DFT results

interstitial C near the interface of SiO2 on 4H-SiC(1-100), 0.6 Å into the amorphous SiO2 from interface 2, bonded to 1 C + 1 O at charge +2, bonded to 1 C + 2 Si at charge -2 / HSE06 (remark: one site in one model; shallow levels aren't counted) / stable charge state at the VBM of 4H-SiC 2 e / most stable charge state when EF lies at the CBM of 4H-SiC -1 e